First-principles data

[r2SCAN+rVV10] polar orthorhombic (Pca21) Hf0.5Zr0.5O2 with Ca on 6.25% of the cation sites and compensating vacancies on 3.12% of the O sites, clamped to the polar phase's (001) plane at -2% biaxial strain, in its own lowest orientation, one quasi-random Hf15Zr15Ca2O62 cell: mean Bader charge on Ca atoms = 1.58 e, mean Bader charge on Hf atoms = 2.72 e, mean Bader charge on Zr atoms = 2.68 e, mean Bader charge on O atoms = -1.36 e